Calculated properties

At the r2SCAN with semicore states level, an O atom (bonded to 3 Ga at 1.83 to 1.97 Å) in a-GaZnO (Ga:Zn = 5:1) (defect-free, quenched sample 7) (remark: such values missed their lab check; a learned potential made the glass) shows a quadrupole coupling C_Q of ¹⁷O of 5.33 MHz.

At the HSE06 on r2SCAN geometries level, an O atom (bonded to 2 In, 1 Ga and 1 Zn; 3.74 Å from the defect) at interstitial H (charge -1; as a hydroxyl; nearest metals Ga at 2.4 Å, In at 2.5 Å, Ga at 2.7 Å, Zn at 2.7 Å and In at 2.7 Å) in amorphous In-Ga-Zn oxide (In:Ga:Zn = 2:1:1) (remark: such values missed their lab check; a learned potential made the glass; metals trap two of the electrons, and in HSE06 such forms are almost never as stable as charge +1; includes a lasting rearrangement of the glass; the sign means little, as η is near 1) shows a quadrupole coupling C_Q of ¹⁷O of -2.77 MHz.

According to LAK on r2SCAN geometries, an O atom (bonded to 3 Ga at 1.84 to 2.14 Å) in a-InGaO (In:Ga = 1:5) (defect-free, quenched sample 3) (remark: such values missed their lab check; a learned potential made the glass; the sign means little, as η is near 1) has a quadrupole coupling C_Q of ¹⁷O of -3.36 MHz.

According to HSE06 on r2SCAN geometries, an O atom (bonded to 2 In and 1 Ga; 3.21 Å from the defect) at interstitial H (charge -1; as a hydroxyl; nearest metals Ga at 2.7 Å, Ga at 2.7 Å, In at 2.8 Å, In at 2.8 Å and Ga at 3.2 Å) in amorphous In-Ga oxide (In:Ga = 3:1) (remark: such values missed their lab check; a learned potential made the glass; metals trap two of the electrons, and in HSE06 such forms are almost never as stable as charge +1; includes a lasting rearrangement of the glass) has a quadrupole coupling C_Q of ¹⁷O of 5.32 MHz.

At the r2SCAN level, an O atom (bonded to 3 In; 3.75 Å from the defect) at an O vacancy holding two H (charge 0; as two H on metals; the missing O was bonded to 4 In; nearest metals In at 2.0 Å, In at 2.2 Å, In at 2.3 Å, In at 2.4 Å and In at 3.3 Å) in amorphous In₂O₃ (remark: such values missed their lab check; a learned potential made the glass) shows a quadrupole coupling C_Q of ¹⁷O of 6.35 MHz and a field-gradient asymmetry η of 0.51.

At the r2SCAN level, an O atom (bonded to 3 In and 1 Zn; 3.83 Å from the defect) at interstitial H (charge +1; as a hydroxyl; nearest metals Zn at 2.3 Å, Zn at 2.4 Å, In at 2.6 Å, In at 2.8 Å and In at 2.9 Å) in a-InZnO (In:Zn = 1:3) (remark: such values missed their lab check; a learned potential made the glass) shows a quadrupole coupling C_Q of ¹⁷O of 2.23 MHz and a field-gradient asymmetry η of 0.74.

According to LAK on r2SCAN geometries, an O atom (bonded to 1 In and 4 Zn; to 4 Zn without the defect; 3.81 Å from the defect) at an O vacancy holding one H (charge -1; as H on metal; the missing O was bonded to 2 In and 2 Zn; nearest metals Zn at 1.8 Å, In at 2.3 Å, In at 2.4 Å, Zn at 2.7 Å and Zn at 3.6 Å) in a-InZnO (In:Zn = 1:5) (remark: such values missed their lab check; a learned potential made the glass; it may ionize in a larger cell; metals trap two of the electrons, and in HSE06 such forms are almost never as stable as charge +1) has a quadrupole coupling C_Q of ¹⁷O of 2.68 MHz.

According to LAK on r2SCAN geometries, an O atom (bonded to 1 In, 1 Ga and 1 Zn; 2.02 Å from the defect) at interstitial H (charge -1; as a hydroxyl; nearest metals Ga at 2.3 Å, Zn at 2.5 Å, Zn at 2.8 Å, Ga at 2.9 Å and In at 2.9 Å) in amorphous In-Ga-Zn-O (In:Ga:Zn = 2:3:1) (remark: such values missed their lab check; a learned potential made the glass; it may ionize in a larger cell; metals trap two of the electrons, and in HSE06 such forms are almost never as stable as charge +1) has a quadrupole coupling C_Q of ¹⁷O of 3.85 MHz.

According to r2SCAN, an O atom (bonded to 1 In and 3 Zn; 3.63 Å from the defect) at an O vacancy (charge 0; the missing O was bonded to 1 In, 1 Ga and 2 Zn; nearest metals Zn at 1.8 Å, In at 1.9 Å, Zn at 1.9 Å, Ga at 2.5 Å and Zn at 3.4 Å) in amorphous In-Ga-Zn-O (In:Ga:Zn = 1:1:2) (remark: such values missed their lab check; a learned potential made the glass) has a quadrupole coupling C_Q of ¹⁷O of 3.86 MHz and a field-gradient asymmetry η of 0.19.

According to LAK on r2SCAN geometries, an O atom (bonded to 2 In and 1 Ga; 3.96 Å from the defect) at an O vacancy (charge +2; the missing O was bonded to 2 In and 1 Ga; nearest metals In at 1.6 Å, Ga at 2.6 Å, In at 2.6 Å, Ga at 3.1 Å and Ga at 3.6 Å) in a-InGaO (In:Ga = 1:2) (remark: such values missed their lab check; a learned potential made the glass; includes a lasting rearrangement of the glass) has a quadrupole coupling C_Q of ¹⁷O of 4.02 MHz.

At the LAK on r2SCAN geometries level, an O atom (bonded to 3 Zn at 1.89 to 1.95 Å) in amorphous In-Ga-Zn-O (In:Ga:Zn = 1:1:4) (defect-free, quenched sample 6) (remark: such values missed their lab check; a learned potential made the glass) shows a quadrupole coupling C_Q of ¹⁷O of 4.48 MHz.

According to LAK on r2SCAN geometries, an O atom (bonded to 3 In and 1 Zn at 1.92 to 2.28 Å) in amorphous In-Ga-Zn-O (In:Ga:Zn = 3:1:1) (defect-free, quenched sample 6) (remark: such values missed their lab check; a learned potential made the glass) has a quadrupole coupling C_Q of ¹⁷O of -1.02 MHz.

According to LAK on r2SCAN geometries, an O atom (bonded to 3 In; 3.01 Å from the defect) at an O vacancy holding one H (charge -1; as H on metal; the missing O was bonded to 1 In and 2 Ga; nearest metals In at 1.7 Å, Ga at 1.9 Å, Ga at 2.4 Å, In at 3.2 Å and Ga at 3.4 Å) in amorphous In-Ga oxide (In:Ga = 2:1) (remark: such values missed their lab check; a learned potential made the glass; it may ionize in a larger cell; metals trap two of the electrons, and in HSE06 such forms are almost never as stable as charge +1) has a quadrupole coupling C_Q of ¹⁷O of 5.36 MHz.

At the LAK on r2SCAN geometries level, an O atom (bonded to 2 Ga and 2 Zn at 1.84 to 2.20 Å) in a-GaZnO (Ga:Zn = 1:1) (defect-free, quenched sample 7) (remark: such values missed their lab check; a learned potential made the glass; the sign means little, as η is near 1) shows a quadrupole coupling C_Q of ¹⁷O of 2.71 MHz.

At the r2SCAN level, an O atom (bonded to 4 In; 2.63 Å from the defect) at an O vacancy holding one H (charge -1; as H on metal; the missing O was bonded to 3 In; nearest metals In at 1.8 Å, In at 2.1 Å, In at 2.4 Å, In at 3.4 Å and In at 3.6 Å) in a-InZnO (In:Zn = 5:1) (remark: such values missed their lab check; a learned potential made the glass; it may ionize in a larger cell; metals trap two of the electrons, and in HSE06 such forms are almost never as stable as charge +1) shows a quadrupole coupling C_Q of ¹⁷O of 2.68 MHz and a field-gradient asymmetry η of 0.62.

At the HSE06 on r2SCAN geometries level, an O atom (bonded to 2 Ga; 3.31 Å from the defect) at an O vacancy holding one H (charge -1; as H on metal; the missing O was bonded to 3 Ga; nearest metals Ga at 1.4 Å, Ga at 1.7 Å, Ga at 2.1 Å, Ga at 3.1 Å and Ga at 3.5 Å) in amorphous Ga₂O₃ (remark: such values missed their lab check; a learned potential made the glass; metals trap two of the electrons) shows a quadrupole coupling C_Q of ¹⁷O of -5.03 MHz.

At the HSE06 on r2SCAN geometries level, an O atom (bonded to 3 Ga; 3.48 Å from the defect) at interstitial H (charge -1; as a hydroxyl; nearest metals Ga at 2.4 Å, Ga at 2.5 Å, In at 2.5 Å, Ga at 3.3 Å and Ga at 3.5 Å) in amorphous In-Ga-Zn-O (In:Ga:Zn = 1:4:1) (remark: such values missed their lab check; a learned potential made the glass; the structure isn't a minimum in HSE06; metals trap two of the electrons, and in HSE06 such forms are almost never as stable as charge +1; includes a lasting rearrangement of the glass) shows a quadrupole coupling C_Q of ¹⁷O of 6.60 MHz.

According to HSE06 on r2SCAN geometries, an O atom (bonded to 1 Ga and 2 Zn; 3.61 Å from the defect) at an O vacancy holding one H (charge -1; as H on metal; the missing O was bonded to 4 In; nearest metals In at 1.7 Å, In at 1.8 Å, In at 2.2 Å, In at 2.4 Å and Zn at 3.2 Å) in amorphous In-Ga-Zn-O (In:Ga:Zn = 5:1:3) (remark: such values missed their lab check; a learned potential made the glass; it may ionize in a larger cell; metals trap two of the electrons, and in HSE06 such forms are almost never as stable as charge +1) has a quadrupole coupling C_Q of ¹⁷O of 5.40 MHz.

At the r2SCAN level, an O atom (bonded to 4 In; 2.98 Å from the defect) at interstitial H (charge +1; as a hydroxyl; nearest metals In at 2.6 Å, In at 2.7 Å, In at 2.8 Å, In at 2.9 Å and In at 3.0 Å) in a-InZnO (In:Zn = 2:1) (remark: such values missed their lab check; a learned potential made the glass) shows a quadrupole coupling C_Q of ¹⁷O of -1.27 MHz and a field-gradient asymmetry η of 0.43.

At the r2SCAN with semicore states level, an O atom (bonded to 4 In at 2.11 to 2.53 Å) in amorphous In-Ga-Zn-O (In:Ga:Zn = 4:1:1) (defect-free, quenched sample 7) (remark: such values missed their lab check; a learned potential made the glass) shows a quadrupole coupling C_Q of ¹⁷O of 2.70 MHz.

At the r2SCAN level, an O atom (bonded to 1 Ga and 3 Zn; 3.51 Å from the defect) at interstitial H (charge +1; as a hydroxyl; nearest metals Ga at 2.4 Å, Zn at 2.5 Å, Ga at 2.6 Å, Ga at 3.0 Å and Ga at 3.1 Å) in a-GaZnO (Ga:Zn = 2:1) (remark: such values missed their lab check; a learned potential made the glass; the sign means little, as η is near 1) shows a quadrupole coupling C_Q of ¹⁷O of 2.90 MHz and a field-gradient asymmetry η of 0.93.

According to LAK on r2SCAN geometries, an O atom (bonded to 3 In and 1 Ga; 3.60 Å from the defect) at interstitial H (charge -1; as a hydroxyl; nearest metals Zn at 2.6 Å, In at 2.6 Å, In at 2.9 Å, In at 2.9 Å and In at 3.0 Å) in amorphous In-Ga-Zn-O (In:Ga:Zn = 2:1:2) (remark: such values missed their lab check; a learned potential made the glass; it may ionize in a larger cell; metals trap two of the electrons, and in HSE06 such forms are almost never as stable as charge +1) has a quadrupole coupling C_Q of ¹⁷O of 1.86 MHz.

At the LAK on r2SCAN geometries level, an O atom (bonded to 2 In and 1 Zn at 1.96 to 2.06 Å) in a-InZnO (In:Zn = 1:2) (defect-free, quenched sample 5) (remark: such values missed their lab check; a learned potential made the glass) shows a quadrupole coupling C_Q of ¹⁷O of 3.92 MHz.

According to LAK on r2SCAN geometries, an O atom (bonded to 4 Zn; 3.95 Å from the defect) at interstitial H (charge +1; as a hydroxyl; nearest metals Zn at 2.4 Å, In at 2.7 Å, In at 2.7 Å, Zn at 2.9 Å and Zn at 3.0 Å) in amorphous In-Ga-Zn-O (In:Ga:Zn = 2:1:3) (remark: such values missed their lab check; a learned potential made the glass) has a quadrupole coupling C_Q of ¹⁷O of 1.61 MHz.

According to r2SCAN, an O atom (bonded to 2 In and 1 Ga; 2.74 Å from the defect) at an O vacancy holding one H (charge +1; as H on metal; the missing O was bonded to 2 In and 1 Ga; nearest metals In at 1.9 Å, In at 2.1 Å, Ga at 2.8 Å, Zn at 3.3 Å and Ga at 3.4 Å) in amorphous In-Ga-Zn-O (In:Ga:Zn = 1:3:2) (remark: such values missed their lab check; a learned potential made the glass) has a quadrupole coupling C_Q of ¹⁷O of 2.98 MHz and a field-gradient asymmetry η of 0.80.

According to r2SCAN, an O atom (bonded to 2 In and 1 Ga; 3.61 Å from the defect) at interstitial H (charge -1; as H on metal; nearest metals Zn at 1.8 Å, In at 1.8 Å, In at 2.7 Å, Zn at 3.3 Å and Zn at 3.3 Å) in amorphous In-Ga-Zn-O (In:Ga:Zn = 3:2:1) (remark: such values missed their lab check; a learned potential made the glass; usually not the lowest form at this charge) has a quadrupole coupling C_Q of ¹⁷O of 5.34 MHz and a field-gradient asymmetry η of 0.39.

At the r2SCAN level, an O atom (bonded to 1 In and 2 Ga; 3.52 Å from the defect) at an O vacancy with one H 4.3 Å away (charge +1; as H on metal; the missing O was bonded to 2 In and 1 Ga; the metals nearest to the vacant site are Ga at 1.9 Å, In at 2.4 Å, In at 2.9 Å, Zn at 3.3 Å and Zn at 4.0 Å) in low-density amorphous structure of InGaZnO₄ at 4.75 grams per cubic centimetre (remark: such values missed their lab check; a learned potential made the glass) shows a quadrupole coupling C_Q of ¹⁷O of 5.14 MHz and a field-gradient asymmetry η of 0.57.

At the LAK on r2SCAN geometries level, an O atom (bonded to 1 In and 2 Ga at 1.83 to 2.10 Å) in a-InGaO (In:Ga = 1:1) (defect-free, quenched sample 7) (remark: such values missed their lab check; a learned potential made the glass) shows a quadrupole coupling C_Q of ¹⁷O of 4.82 MHz.

According to r2SCAN, an O atom (bonded to 1 Ga and 3 Zn; 3.31 Å from the defect) at an O vacancy holding one H (charge +1; as H on metal; the missing O was bonded to 1 Ga and 3 Zn; nearest metals Zn at 1.9 Å, Ga at 2.0 Å, Zn at 2.0 Å, Zn at 2.4 Å and Zn at 3.1 Å) in a-GaZnO (Ga:Zn = 1:5) (remark: such values missed their lab check; a learned potential made the glass; the sign means little, as η is near 1) has a quadrupole coupling C_Q of ¹⁷O of -3.31 MHz and a field-gradient asymmetry η of 0.95.

According to r2SCAN with semicore states, an O atom (bonded to 1 Ga and 2 Zn at 1.81 to 1.94 Å) in amorphous In-Ga-Zn-O (In:Ga:Zn = 1:3:6) (defect-free, quenched sample 7) (remark: such values missed their lab check; a learned potential made the glass) has a quadrupole coupling C_Q of ¹⁷O of 4.31 MHz.

At the r2SCAN level, an O atom (bonded to 2 In and 1 Ga; 3.12 Å from the defect) at an O vacancy holding one H (charge -1; as H on metal; the missing O was bonded to 2 In and 1 Ga; nearest metals Zn at 1.6 Å, Ga at 1.7 Å, In at 2.3 Å, In at 2.5 Å and In at 3.7 Å) in amorphous In-Ga-Zn-O (In:Ga:Zn = 1:2:1) (remark: such values missed their lab check; a learned potential made the glass; metals trap two of the electrons, and in HSE06 such forms are almost never as stable as charge +1) shows a quadrupole coupling C_Q of ¹⁷O of 5.18 MHz and a field-gradient asymmetry η of 0.37.

At the r2SCAN level, an O atom (neighbours Ga at 1.78 Å (which has 3 O), Zn at 1.94 Å (4 O), Zn at 2.05 Å (4 O); 2.56 Å from the defect) at an O vacancy (charge +2; the missing O was bonded to 1 Ga and 2 Zn; nearest metals Zn at 2.1 Å, Zn at 2.1 Å, Ga at 2.5 Å, Zn at 2.9 Å and Zn at 3.3 Å) in amorphous Ga-Zn oxide (Ga:Zn = 1:2) (remark: such values missed their lab check; a learned potential made the glass; includes a lasting rearrangement of the glass) shows a quadrupole coupling C_Q of ¹⁷O of 3.73 MHz and a field-gradient asymmetry η of 0.50.